Relaxed structures from a DFT study of these cases:
- a Si dangling bond (backed by three O) with added F near the interface of SiO2 on Si(001) under 1.5% biaxial tension
- a Si dangling bond (backed by three O) near the interface of SiO2 on Si(001) under 1.5% biaxial tension

They can include metastable forms and reference structures, such as a clean host or a free molecule. Learned potentials proposed many of the starting structures, and made any amorphous part.

A periodic cell (FH6O69Si133, charge -1), relaxed in r2SCAN:
209
Lattice="11.0519 0 0 0 11.0519 0 0.5807 0.1501 29.684" pbc="T T T"
O 2.864 8.352 0.171
O 8.451 2.759 0.255
Si 1.329 1.312 0.629
Si 4.551 4.195 0.601
Si 1.689 7.265 0.61
Si 3.998 9.476 0.618
Si 9.334 9.276 0.714
Si 7.384 1.603 0.768
Si 9.562 3.853 0.816
Si 7.613 7.538 0.758
Si 2.912 5.526 1.778
Si 2.864 0.052 1.934
Si 8.453 5.625 1.947
Si 5.691 8.363 1.906
Si 5.784 2.824 2.043
Si 0.115 8.369 1.977
Si 0.075 2.674 2.094
Si 8.463 11.033 2.066
Si 1.54 4.168 3.236
Si 4.31 6.894 3.212
Si 4.297 1.421 3.28
Si 9.873 6.91 3.339
Si 1.493 9.745 3.33
Si 7.096 4.251 3.369
Si 6.973 9.738 3.36
Si 9.815 1.321 3.461
Si 2.909 2.803 4.624
Si 2.916 8.299 4.583
Si 8.417 8.311 4.638
Si 5.631 0.06 4.7
Si 8.444 2.802 4.696
Si 0.192 5.526 4.661
Si 5.65 5.575 4.671
Si 0.159 11.047 4.772
Si 1.54 1.426 6.027
Si 7.035 1.435 6.03
Si 4.277 4.178 6.003
Si 9.848 4.16 6.024
Si 1.555 6.931 5.989
Si 7.043 6.947 6.015
Si 4.258 9.684 5.995
Si 9.786 9.665 6.041
Si 8.435 5.543 7.34
Si 11.192 8.284 7.346
Si 0.151 2.781 7.388
Si 5.655 2.808 7.362
Si 2.909 5.556 7.366
Si 5.652 8.327 7.359
Si 2.894 11.07 7.355
Si 8.414 11.081 7.369
Si 4.274 1.414 8.686
Si 9.801 1.4 8.732
Si 1.532 4.165 8.719
Si 7.053 4.174 8.707
Si 4.286 6.941 8.726
Si 9.816 6.908 8.696
Si 1.501 9.685 8.695
Si 7.02 9.712 8.717
Si 5.628 0.059 10.05
Si 8.414 8.291 10.014
Si 2.917 2.782 10.059
Si 8.409 2.789 10.079
Si 11.187 5.527 10.051
Si 5.681 5.551 10.06
Si 2.88 8.325 10.062
Si 11.184 11.052 10.063
Si 1.538 1.386 11.393
Si 6.98 1.432 11.425
Si 4.307 4.166 11.412
Si 9.811 4.166 11.421
Si 1.514 6.898 11.396
Si 7.058 6.931 11.41
Si 4.243 9.749 11.4
Si 9.772 9.652 11.372
Si 11.214 2.759 12.713
Si 2.939 5.546 12.746
Si 11.125 8.232 12.71
Si 5.644 8.355 12.674
Si 8.342 11.021 12.672
Si 8.434 5.547 12.79
Si 2.88 11.099 12.824
Si 5.637 2.826 12.852
Si 9.747 1.345 13.92
Si 1.442 9.597 14.012
Si 1.566 4.13 14.064
Si 4.315 7.012 14.052
Si 6.977 9.677 14.088
Si 4.25 1.45 14.244
Si 7.058 4.228 14.2
Si 9.797 6.905 14.185
Si 11.016 10.917 15.25
Si 8.502 2.723 15.366
Si 11.256 5.47 15.426
Si 2.841 8.301 15.39
Si 5.8 5.842 15.481
Si 8.345 8.312 15.471
Si 5.66 11.073 15.502
Si 3.045 3.034 15.604
O 1.006 0.862 16.032
Si 10.252 3.704 16.611
Si 7.373 1.166 16.734
Si 4.228 4.713 16.69
Si 1.782 6.655 16.742
Si 4.089 9.769 16.719
Si 9.487 9.893 16.721
Si 0.787 2.05 17.114
O 2.306 2.65 17.072
Si 6.98 7.219 17.058
O 8.451 11.075 17.243
O 3.017 5.694 17.257
H 3.19 10.704 17.453
O 5.064 4.053 17.922
O 6.83 2.043 17.999
H 9.849 4.107 17.972
O 0.995 7.28 18.028
O 10.096 9.106 18.027
Si 5.475 8.649 18.194
O 11.315 1.338 18.465
O 7.621 4.515 18.632
Si 6.378 3.458 18.652
O 9.613 6.554 18.76
Si 10.695 7.78 18.767
Si 8.043 6.081 18.924
O 6.134 9.903 19.044
O 4.84 7.623 19.312
Si 11.042 1.229 20.057
O 5.907 3.165 20.148
O 11.111 8.243 20.255
O 9.454 1.146 20.425
O 4.829 0.768 20.465
O 7.741 6.299 20.509
Si 5.769 10.509 20.519
O 0.655 10.879 20.552
O 0.651 2.547 20.694
O 3.298 2.869 20.684
Si 4.603 7.778 20.922
Si 4.786 2.317 20.954
O 1.695 4.912 21.175
O 3.086 7.295 21.214
Si 11.066 9.545 21.229
O 7.161 10.941 21.194
O 4.931 9.336 21.285
Si 1.902 3.296 21.403
Si 8.702 0.202 21.54
O 9.504 9.842 21.549
O 5.595 6.851 21.781
Si 7.045 6.174 21.985
Si 2.385 6.088 22.06
O 5.235 2.498 22.484
O 6.899 4.639 22.49
O 0.834 9.236 22.577
O 1.997 2.848 22.941
O 3.554 5.337 22.872
O 8.79 0.911 22.969
O 1.326 6.722 23.093
O 7.865 7.032 23.083
Si 6.158 3.482 23.387
H 1.222 2.624 23.479
Si 0.701 8.079 23.708
O 10.199 7.829 23.983
O 7.185 2.547 24.179
Si 8.029 1.175 24.388
Si 3.921 5.166 24.427
Si 8.74 7.332 24.42
F 10.968 2.039 24.529
O 5.212 4.207 24.473
O 7.061 10.914 24.626
O 4.322 6.623 24.996
O 1.453 8.521 25.053
O 2.655 4.571 25.207
O 8.873 5.942 25.233
O 8.101 8.528 25.321
O 5.563 8.876 25.535
O 8.998 1.334 25.628
Si 6.979 9.66 25.646
H 2.987 10.457 25.58
Si 10.419 2.186 26.087
Si 4.744 7.633 26.175
Si 2.288 9.323 26.195
O 9.553 3.61 26.416
O 0.867 2.953 26.457
Si 2.204 3.761 26.534
Si 9.286 5.175 26.607
O 3.392 8.275 26.818
O 3.453 2.799 26.917
O 5.782 4.111 27.143
O 10.737 0.983 27.242
O 10.615 5.959 27.196
O 5.679 6.797 27.226
O 7.087 10.271 27.157
O 1.286 9.872 27.341
O 5.562 1.428 27.433
O 8.006 5.433 27.604
Si 4.867 2.871 27.656
O 2.048 4.917 27.682
Si 6.405 5.456 27.808
Si 11.318 10.858 28.142
Si 6.321 0.206 28.18
Si 0.724 5.612 28.279
O 10.18 9.895 28.838
H 7.912 7.457 29.007
O 5.229 10.353 28.988
O 1.311 6.923 29.051
O 7.37 0.901 29.198
O 4.62 3.187 29.24
O 11.056 4.59 29.303
H 2.536 2.389 29.363
O 6.066 5.391 29.413
O 1.031 0.38 29.467

A periodic cell (FH6O69Si133, charge -1), relaxed in r2SCAN:
209
Lattice="11.0519 0 0 0 11.0519 0 0.5807 0.1501 29.684" pbc="T T T"
O 2.874 8.322 0.167
O 8.489 2.724 0.278
Si 4.519 4.202 0.587
Si 1.715 7.209 0.586
Si 4.005 9.446 0.625
Si 1.332 1.246 0.682
Si 7.603 7.466 0.739
Si 9.315 9.201 0.724
Si 7.384 1.597 0.755
Si 9.598 3.818 0.828
Si 2.916 5.507 1.809
Si 8.466 5.583 1.945
Si 5.698 8.319 1.897
Si 2.888 0.012 1.962
Si 5.78 2.818 2.015
Si 0.12 8.308 1.953
Si 8.451 10.994 2.041
Si 0.085 2.633 2.126
Si 4.319 6.869 3.223
Si 4.32 1.401 3.279
Si 1.551 4.134 3.253
Si 9.884 6.869 3.337
Si 1.494 9.693 3.322
Si 7.101 4.217 3.361
Si 6.979 9.7 3.351
Si 9.808 1.271 3.457
Si 2.927 2.773 4.629
Si 2.924 8.268 4.589
Si 8.431 8.279 4.632
Si 5.647 0.031 4.696
Si 8.447 2.765 4.69
Si 0.2 5.493 4.669
Si 5.665 5.546 4.671
Si 0.162 11.003 4.763
Si 1.548 1.39 6.016
Si 7.047 1.404 6.032
Si 9.854 4.125 6.021
Si 4.294 4.151 6.006
Si 1.566 6.9 5.994
Si 7.058 6.92 6.012
Si 9.796 9.63 6.043
Si 4.268 9.66 5.991
Si 8.449 5.516 7.337
Si 0.155 8.256 7.349
Si 0.165 2.749 7.38
Si 5.671 2.781 7.364
Si 2.926 5.529 7.368
Si 5.667 8.304 7.353
Si 2.905 11.045 7.352
Si 8.43 11.054 7.37
Si 4.285 1.39 8.683
Si 9.819 1.374 8.731
Si 1.547 4.135 8.714
Si 7.07 4.151 8.707
Si 4.304 6.918 8.724
Si 9.831 6.88 8.694
Si 1.517 9.661 8.695
Si 7.034 9.687 8.714
Si 11.206 5.501 10.047
Si 8.431 8.268 10.01
Si 5.644 11.09 10.044
Si 2.936 2.76 10.058
Si 8.432 2.77 10.076
Si 5.7 5.532 10.06
Si 2.9 8.304 10.06
Si 11.203 11.03 10.064
Si 1.558 1.367 11.393
Si 6.998 1.416 11.415
Si 4.327 4.147 11.41
Si 9.834 4.146 11.423
Si 1.536 6.874 11.389
Si 7.08 6.912 11.41
Si 9.789 9.629 11.367
Si 4.265 9.729 11.399
Si 11.241 2.743 12.716
Si 2.962 5.529 12.744
Si 11.145 8.206 12.701
Si 5.671 8.341 12.675
Si 8.358 11.006 12.658
Si 5.666 2.814 12.847
Si 8.46 5.533 12.792
Si 2.905 11.083 12.822
Si 9.762 1.328 13.906
Si 4.343 6.993 14.046
Si 1.463 9.572 13.995
Si 1.595 4.117 14.072
Si 7.006 9.671 14.085
Si 4.283 1.44 14.236
Si 7.088 4.216 14.203
Si 9.826 6.888 14.191
Si 11.049 10.912 15.224
Si 8.538 2.71 15.365
Si 11.284 5.452 15.444
Si 2.864 8.282 15.372
Si 5.835 5.839 15.483
Si 8.391 8.324 15.466
Si 5.691 11.071 15.501
Si 3.093 3.028 15.599
O 1.065 0.89 15.929
Si 10.293 3.671 16.627
Si 7.405 1.168 16.74
Si 4.269 4.709 16.7
Si 1.817 6.647 16.743
Si 4.1 9.764 16.689
Si 9.535 9.907 16.725
Si 7.014 7.242 17.045
Si 0.848 2.013 17.078
O 2.361 2.625 17.067
O 8.483 11.075 17.248
O 3.052 5.686 17.262
H 3.197 10.695 17.426
O 5.099 4.058 17.943
O 6.878 2.061 18.004
H 9.881 4.056 17.993
O 1.049 7.297 18.029
O 10.142 9.12 18.032
Si 5.491 8.671 18.17
O 0.362 1.196 18.388
O 7.658 4.549 18.638
Si 6.427 3.477 18.66
O 9.667 6.56 18.728
Si 10.744 7.79 18.763
Si 8.089 6.117 18.902
O 6.113 9.957 19.002
O 4.874 7.652 19.304
Si 11.161 1.192 19.988
O 5.986 3.183 20.166
O 9.564 1.151 20.33
O 11.15 8.243 20.259
O 4.879 0.804 20.538
O 0.81 2.542 20.506
O 7.797 6.395 20.479
Si 5.813 10.54 20.497
O 0.74 10.864 20.585
O 3.404 2.924 20.807
Si 4.658 7.804 20.915
Si 4.891 2.356 21.022
O 1.761 4.967 21.105
O 7.238 10.971 21.097
O 3.136 7.348 21.228
Si 11.109 9.537 21.246
O 5.018 9.353 21.287
Si 8.772 0.241 21.44
Si 1.932 3.349 21.352
O 9.549 9.875 21.529
O 5.63 6.844 21.759
Si 2.436 6.12 22.037
Si 7.121 6.255 21.962
O 7.053 4.706 22.448
O 5.423 2.539 22.536
O 0.803 9.196 22.625
O 8.828 1.025 22.832
O 3.594 5.33 22.843
O 1.678 2.892 22.87
O 1.39 6.71 23.101
O 7.878 7.161 23.057
Si 6.333 3.586 23.391
H 1.996 3.416 23.616
Si 0.698 8.021 23.748
O 10.225 7.683 24.052
O 7.398 2.712 24.23
Si 8.218 1.312 24.299
O 5.363 4.347 24.43
Si 3.992 5.185 24.398
Si 8.694 7.402 24.457
O 7.211 11.132 24.692
O 2.747 4.348 25.032
O 4.215 6.648 25.034
O 1.449 8.5 25.087
O 8.21 8.772 25.209
O 9.484 1.479 25.283
F 10.469 4.949 25.315
O 8.468 6.152 25.418
O 5.648 8.906 25.434
H 2.906 10.534 25.465
Si 7.021 9.785 25.602
O 0.83 2.671 25.953
Si 4.778 7.706 26.135
Si 2.282 9.397 26.152
Si 2.065 3.639 26.333
Si 10.363 2.242 26.427
Si 9.316 5.178 26.525
O 3.465 8.441 26.775
O 9.531 3.518 26.947
O 3.249 2.733 26.978
O 5.505 4.169 27.107
O 7.029 10.359 27.13
O 5.679 6.842 27.181
O 1.682 4.827 27.344
O 1.275 9.992 27.287
O 10.629 1.061 27.544
O 5.443 1.466 27.463
O 7.905 5.246 27.549
O 10.346 6.106 27.488
Si 4.692 2.891 27.676
Si 6.343 5.437 27.74
Si 6.253 0.257 28.183
Si 11.31 10.824 28.241
Si 0.607 5.61 28.26
O 10.19 9.798 28.84
O 1.454 6.816 28.971
H 7.916 7.362 28.989
O 5.216 10.36 29.004
O 7.338 0.954 29.159
H 2.466 2.28 29.336
O 4.493 3.203 29.265
O 11.187 4.537 29.382
O 5.981 5.393 29.358
O 1.038 0.248 29.585

A periodic cell (FH6O69Si133, charge -1), relaxed in r2SCAN:
209
Lattice="11.0519 0 0 0 11.0519 0 0.5807 0.1501 29.684" pbc="T T T"
O 2.841 8.284 0.155
O 8.461 2.709 0.268
Si 4.446 4.166 0.646
Si 1.671 7.168 0.557
Si 3.965 9.415 0.618
Si 1.303 1.235 0.703
Si 9.286 9.202 0.737
Si 7.362 1.58 0.766
Si 9.587 3.784 0.844
Si 7.576 7.472 0.759
Si 2.852 5.482 1.836
Si 8.445 5.567 1.933
Si 0.095 8.287 1.938
Si 5.661 8.305 1.908
Si 5.757 2.796 2.033
Si 2.862 11.039 1.964
Si 8.423 10.984 2.064
Si 0.049 2.599 2.161
Si 4.286 6.845 3.229
Si 4.295 1.376 3.288
Si 1.507 4.111 3.28
Si 9.858 6.853 3.332
Si 1.469 9.667 3.319
Si 7.084 4.204 3.363
Si 6.944 9.685 3.361
Si 9.777 1.243 3.489
Si 2.903 2.753 4.637
Si 2.9 8.251 4.594
Si 8.407 8.263 4.631
Si 8.423 2.753 4.703
Si 0.166 5.483 4.681
Si 5.644 5.529 4.673
Si 5.623 11.069 4.71
Si 0.144 10.974 4.774
Si 1.528 1.37 6.022
Si 7.024 1.391 6.042
Si 4.276 4.133 6.009
Si 9.829 4.113 6.032
Si 1.544 6.885 5.999
Si 7.038 6.904 6.014
Si 4.245 9.643 5.998
Si 9.775 9.608 6.049
Si 8.429 5.505 7.345
Si 0.149 2.737 7.383
Si 5.653 2.77 7.371
Si 2.91 5.516 7.369
Si 11.189 8.241 7.355
Si 5.651 8.29 7.356
Si 2.889 11.031 7.359
Si 8.415 11.041 7.372
Si 4.271 1.378 8.687
Si 9.804 1.363 8.732
Si 1.533 4.123 8.715
Si 7.054 4.14 8.712
Si 4.29 6.905 8.725
Si 9.817 6.867 8.7
Si 1.501 9.648 8.699
Si 7.021 9.675 8.716
Si 11.198 5.492 10.049
Si 8.423 8.26 10.011
Si 5.635 11.082 10.045
Si 2.925 2.752 10.059
Si 8.421 2.76 10.077
Si 5.69 5.524 10.062
Si 2.891 8.296 10.06
Si 11.192 11.023 10.063
Si 1.552 1.356 11.391
Si 6.988 1.408 11.417
Si 4.32 4.139 11.41
Si 9.826 4.138 11.421
Si 1.53 6.868 11.389
Si 7.073 6.906 11.409
Si 9.782 9.625 11.367
Si 4.258 9.721 11.399
Si 11.237 2.736 12.709
Si 2.964 5.528 12.741
Si 11.146 8.209 12.698
Si 5.67 8.339 12.673
Si 8.35 10.998 12.66
Si 5.659 2.809 12.848
Si 8.457 5.529 12.787
Si 2.903 11.078 12.82
Si 9.758 1.323 13.897
Si 4.351 6.992 14.048
Si 1.469 9.569 13.998
Si 1.597 4.112 14.054
Si 7 9.665 14.092
Si 4.28 1.431 14.239
Si 7.082 4.217 14.198
Si 9.824 6.893 14.176
Si 11.052 10.915 15.215
Si 8.533 2.711 15.349
Si 11.29 5.463 15.407
Si 2.882 8.286 15.377
Si 5.85 5.848 15.489
Si 8.394 8.319 15.467
Si 5.69 11.067 15.513
Si 3.097 3.031 15.588
O 1.062 0.907 15.909
Si 10.283 3.704 16.586
Si 7.414 1.17 16.736
Si 4.282 4.706 16.689
Si 1.83 6.636 16.714
Si 4.116 9.753 16.723
Si 9.541 9.909 16.713
Si 0.83 2.052 17.034
O 2.351 2.645 17.053
Si 7.036 7.24 17.072
O 3.06 5.678 17.249
O 8.489 11.073 17.24
H 3.203 10.685 17.447
O 5.121 4.058 17.929
O 6.902 2.067 18.003
H 9.879 4.086 17.955
O 1.047 7.275 17.99
O 10.149 9.113 18.014
Si 5.53 8.677 18.209
O 11.339 1.268 18.338
Si 6.441 3.478 18.661
O 7.671 4.551 18.673
Si 10.767 7.793 18.745
O 9.681 6.572 18.777
Si 8.106 6.116 18.954
O 6.153 9.969 19.035
O 4.956 7.65 19.36
Si 11.119 1.279 19.94
O 5.971 3.169 20.155
O 11.255 8.282 20.204
O 9.537 1.21 20.334
O 0.739 2.648 20.446
O 4.863 0.803 20.526
O 7.827 6.367 20.541
Si 5.836 10.566 20.523
O 0.75 10.959 20.491
O 3.343 2.936 20.635
Si 4.816 2.371 20.959
Si 4.726 7.816 20.969
O 1.768 5.029 21.087
Si 11.173 9.606 21.142
O 7.246 11.03 21.149
Si 1.916 3.4 21.267
O 3.194 7.378 21.256
O 5.074 9.369 21.329
Si 8.808 0.235 21.43
O 9.589 9.868 21.386
O 5.685 6.864 21.842
Si 2.44 6.167 22.039
Si 7.15 6.197 22.026
O 7.026 4.632 22.442
O 5.201 2.622 22.497
O 0.937 9.327 22.5
O 1.709 2.9 22.781
O 8.985 0.886 22.882
O 3.567 5.351 22.861
O 1.366 6.8 23.062
O 7.93 7.004 23.184
Si 6.257 3.519 23.358
H 2.106 3.356 23.533
Si 0.736 8.183 23.634
O 10.214 8.023 23.836
O 7.237 2.441 24.017
Si 8.232 1.209 24.277
O 5.36 4.322 24.439
Si 3.994 5.167 24.403
Si 8.874 7.387 24.469
O 7.341 10.952 24.693
O 2.757 4.309 25.022
O 1.454 8.627 25
O 4.19 6.625 25.058
O 9.41 1.569 25.323
O 9.271 6.137 25.354
O 8.18 8.552 25.384
O 5.632 8.874 25.449
H 2.888 10.641 25.529
F 7.976 4.226 25.675
Si 7.049 9.671 25.655
O 0.858 2.624 25.844
Si 4.709 7.716 26.143
Si 2.25 9.467 26.135
Si 2.072 3.592 26.312
Si 10.406 2.246 26.414
Si 9.034 5.09 26.638
O 3.402 8.476 26.743
O 3.244 2.703 26.995
O 9.834 3.624 26.996
O 5.466 4.188 27.171
O 7.012 10.317 27.154
O 1.614 4.771 27.296
O 5.534 6.877 27.264
O 1.22 9.979 27.283
O 10.645 1.069 27.53
O 5.453 1.462 27.477
O 10.253 5.983 27.555
Si 4.681 2.873 27.708
O 7.792 5.506 27.68
Si 6.204 5.495 27.83
Si 6.236 0.229 28.194
Si 11.598 5.526 28.261
Si 11.283 10.822 28.252
O 1.427 6.745 28.947
O 10.145 9.82 28.853
H 7.872 7.413 29.009
O 5.176 10.343 29.002
O 7.32 0.916 29.18
O 4.469 3.161 29.298
H 2.422 2.288 29.366
O 11.245 4.465 29.444
O 5.863 5.413 29.437
O 1.022 0.238 29.589

A periodic cell (FH6O69Si133, charge -1), relaxed in r2SCAN:
209
Lattice="11.0519 0 0 0 11.0519 0 0.5807 0.1501 29.684" pbc="T T T"
O 2.873 8.289 0.182
O 8.453 2.707 0.273
Si 4.489 4.131 0.562
Si 1.728 7.172 0.619
Si 3.996 9.421 0.639
Si 1.317 1.224 0.694
Si 7.362 1.552 0.747
Si 9.308 9.188 0.721
Si 7.591 7.453 0.757
Si 9.559 3.771 0.901
Si 2.915 5.459 1.819
Si 5.684 8.296 1.916
Si 5.75 2.767 2.005
Si 8.433 5.561 1.972
Si 0.107 8.279 1.952
Si 2.871 11.038 1.973
Si 8.436 10.966 2.049
Si 0.062 2.582 2.163
Si 4.308 6.835 3.234
Si 4.297 1.371 3.292
Si 1.531 4.104 3.264
Si 9.865 6.85 3.347
Si 1.474 9.665 3.328
Si 7.06 4.183 3.362
Si 6.963 9.678 3.365
Si 9.78 1.231 3.486
Si 2.908 2.748 4.642
Si 2.905 8.241 4.594
Si 8.415 8.259 4.645
Si 8.419 2.742 4.698
Si 0.182 5.473 4.676
Si 5.644 5.517 4.687
Si 5.63 11.061 4.708
Si 0.144 10.968 4.781
Si 1.527 1.367 6.025
Si 7.024 1.384 6.046
Si 4.27 4.129 6.021
Si 9.831 4.106 6.023
Si 1.547 6.88 6.003
Si 7.04 6.897 6.02
Si 4.248 9.637 5.997
Si 9.777 9.605 6.062
Si 8.433 5.499 7.346
Si 0.144 2.733 7.385
Si 5.651 2.764 7.377
Si 2.906 5.512 7.379
Si 11.19 8.235 7.362
Si 5.649 8.285 7.36
Si 2.888 11.026 7.359
Si 8.412 11.038 7.381
Si 4.264 1.375 8.692
Si 9.799 1.363 8.739
Si 1.524 4.121 8.722
Si 7.051 4.138 8.715
Si 4.285 6.904 8.732
Si 9.813 6.864 8.706
Si 1.498 9.647 8.704
Si 7.013 9.673 8.723
Si 8.414 8.258 10.018
Si 2.916 2.749 10.065
Si 8.414 2.76 10.084
Si 5.685 5.523 10.066
Si 11.189 5.49 10.057
Si 2.885 8.295 10.067
Si 11.186 11.021 10.069
Si 5.626 11.08 10.052
Si 1.539 1.358 11.4
Si 6.978 1.411 11.422
Si 4.31 4.14 11.414
Si 9.813 4.14 11.432
Si 1.519 6.869 11.394
Si 7.061 6.907 11.419
Si 9.77 9.626 11.372
Si 4.247 9.722 11.408
Si 11.22 2.737 12.72
Si 2.951 5.529 12.746
Si 11.13 8.208 12.703
Si 5.656 8.34 12.685
Si 8.336 11.001 12.665
Si 8.442 5.531 12.8
Si 2.89 11.079 12.829
Si 5.651 2.814 12.854
Si 9.734 1.329 13.909
Si 1.448 9.571 14.002
Si 1.581 4.118 14.061
Si 4.332 6.992 14.056
Si 6.986 9.672 14.1
Si 4.269 1.438 14.241
Si 7.066 4.224 14.215
Si 9.807 6.898 14.188
Si 11.034 10.921 15.223
Si 8.512 2.715 15.371
Si 11.272 5.464 15.42
Si 2.854 8.285 15.379
Si 5.831 5.861 15.504
Si 8.38 8.331 15.478
Si 5.672 11.073 15.52
Si 3.087 3.042 15.588
O 1.052 0.925 15.885
Si 10.271 3.701 16.603
Si 4.263 4.715 16.702
Si 1.803 6.643 16.732
Si 4.082 9.763 16.712
Si 9.525 9.921 16.732
Si 7.386 1.178 16.764
Si 0.827 2.05 17.034
O 2.346 2.645 17.049
Si 7.011 7.265 17.081
O 3.037 5.686 17.256
O 8.47 11.083 17.254
H 3.164 10.702 17.42
O 5.089 4.053 17.933
O 6.87 2.072 18.025
H 9.878 4.088 17.973
O 1.016 7.281 18.007
O 10.129 9.123 18.031
Si 5.497 8.712 18.208
O 11.349 1.24 18.325
O 7.649 4.563 18.616
Si 6.412 3.491 18.683
O 9.645 6.585 18.793
Si 10.737 7.8 18.768
Si 8.068 6.119 18.954
O 6.087 10.035 18.996
O 4.947 7.687 19.368
Si 11.202 1.281 19.94
O 5.98 3.245 20.183
O 11.217 8.29 20.231
O 9.628 1.276 20.37
O 0.935 2.613 20.371
O 7.758 6.346 20.532
Si 5.834 10.633 20.503
O 0.794 10.94 20.487
O 4.905 0.887 20.575
O 3.475 3.003 21.009
O 1.795 5.065 21.004
Si 4.716 7.88 20.977
O 7.295 11.044 21.037
Si 4.982 2.42 21.166
O 3.172 7.456 21.247
Si 11.167 9.625 21.16
Si 1.957 3.448 21.322
O 5.072 9.435 21.312
Si 8.819 0.305 21.416
O 9.602 9.938 21.424
O 5.668 6.95 21.871
Si 2.406 6.219 21.977
Si 7.087 6.175 22.028
O 6.872 4.646 22.436
O 0.886 9.347 22.544
O 5.619 2.497 22.612
O 1.449 3.068 22.805
O 3.495 5.42 22.847
O 8.88 0.987 22.861
O 1.288 6.811 22.985
O 7.96 6.979 23.143
H 1.777 3.544 23.577
Si 0.708 8.171 23.643
Si 6.373 3.63 23.701
O 10.205 7.987 23.953
Si 8.212 1.137 24.322
O 7.259 2.398 24.398
O 4.909 3.964 24.423
Si 3.837 5.117 24.382
Si 8.847 7.287 24.458
O 7.426 10.785 24.664
F 7.096 4.707 24.798
O 2.47 4.481 25.029
O 1.476 8.578 24.998
O 4.202 6.54 25.069
O 9.486 1.361 25.327
O 9.266 5.948 25.271
O 5.616 8.818 25.447
O 8.136 8.356 25.475
H 2.943 10.584 25.515
Si 7.059 9.56 25.66
O 0.814 2.636 25.901
Si 4.702 7.648 26.129
Si 2.269 9.432 26.123
Si 2.051 3.593 26.309
Si 10.366 2.195 26.381
O 9.614 3.608 26.728
Si 9.243 5.204 26.699
O 3.296 2.707 26.842
O 3.398 8.415 26.75
O 5.566 4.107 27.095
O 7.019 10.253 27.146
O 5.559 6.822 27.249
O 1.218 10.016 27.235
O 5.446 1.401 27.442
O 1.685 4.658 27.46
O 7.842 5.425 27.479
O 10.416 6.002 27.532
O 10.627 1.129 27.606
Si 4.708 2.835 27.612
Si 6.254 5.431 27.735
Si 6.254 0.192 28.169
Si 11.293 10.836 28.24
Si 0.659 5.51 28.35
O 10.168 9.812 28.837
O 1.495 6.743 28.996
H 7.886 7.357 29.009
O 5.207 10.329 29.017
O 7.342 0.911 29.134
O 4.458 3.17 29.196
H 2.436 2.281 29.357
O 5.989 5.321 29.358
O 11.167 4.49 29.47
O 1.054 0.216 29.577
